When PrRe4Si2 (space group Cmmm, No. 65) is calculated with GGA-PBEsol (remark: 4f moments left out), the magnetic moment is 0.00 μB per atom.
We ran HSE06 on B3Ba4LaO10 (space group Cm, No. 8) and found that its calculated least direct gap is 5.47 eV.
We ran r2SCAN+rVV10 on Li2S3Sn2 (space group P-1, No. 2) and found that its calculated band gap is 1.54 eV.
We ran G0W0 from PBEsol on La4N4Zr (space group R-3m, No. 166) (start: PBEsol) and found that its lifetime of electrons at 2 eV by G0W0 from PBEsol is 5.1 fs, its inelastic mean free path of electrons at 2 eV by G0W0 from PBEsol is 0.6 nm, its lifetime of holes at 2 eV by G0W0 from PBEsol is 16.4 fs, its inelastic mean free path of holes at 2 eV by G0W0 from PBEsol is 1.73 nm and its inelastic mean free path of electrons at 5 eV by G0W0 from PBEsol is 0.3 nm.